Computed values

Compound; System; Functional; Remark; Result
silanol-terminated SiO2 (α-cristobalite, (101) face) with 4.9 single ≡Si–OH sites per nm²; "C atom (in a molecule with no bond to the surface; bonded to 3 H and C) of intact adsorbed BuSH, coverage 0.61 per nm²"; PBEsol ΔSCF on r2SCAN+rVV10 geometries; not checked against measurements; core-level C 1s binding-energy shift (relative to C bonded to 3 H and C in gaseous BuSH) -0.76 eV
Ru(0001), with a quarter layer of O in hcp hollows (2×2); "C atom (in C8H10O2Ru; bonded to 2 H, C and Ru; one of 2 alike) of the adsorbed product of the step Ru(dmbd)(CO)3 → Ru(dmbd)(CO)2* + CO* (dmbd = 2,3-dimethylbutadiene), coverage 0.99 per nm²"; PBEsol ΔSCF on r2SCAN+rVV10 geometries; "not checked against measurements; the product may have lower forms"; core-level C 1s binding-energy shift (relative to C bonded to 2 H, C and Ru in gaseous Ru(dmbd)(CO)3, after adding the adsorbate-free surface's work function) -1.06 eV
bare α-Al2O3(0001); "C atom (bonded to H and 2 C; one of 5 alike) of intact adsorbed aniline, coverage 0.73 per nm²"; PBEsol ΔSCF on r2SCAN+rVV10 geometries; not checked against measurements; core-level C 1s binding-energy shift (relative to C bonded to H and 2 C in gaseous aniline, 1.39 and 1.39 Å from its heavy neighbours) 0.99 eV
hydroxyl-covered monoclinic HfO2(001) with a bridging OH density of 7.6 × 10¹⁴ cm⁻²; "C atom (in C2H3O2; bonded to 3 H and C) of reacted acetic acid (split into C2H3O2 (on Hf) and H (on O)), coverage 0.95 per nm²"; HSE06 ΔSCF on r2SCAN+rVV10 geometries; "not checked against measurements; other products may be lower"; C 1s binding energy shift relative to C bonded to 3 H and C in gas-phase AcOH -1.38 eV
clean Si(100)-p(2×2) surface with asymmetric dimers; "C atom (bonded to H, 2 C and Hf; one of 5 alike) of intact adsorbed HfCp(NMe2)3, coverage 0.85 per nm²"; HSE06 ΔSCF on r2SCAN+rVV10 geometries; "not checked against measurements; partly dissociated, with a bond stretched by over 18%; less sure, as electrons probably drifted into a level that the hole pulls down"; C 1s binding energy shift relative to C bonded to H, 2 C and Hf in gas-phase HfCp(NMe2)3 0.38 eV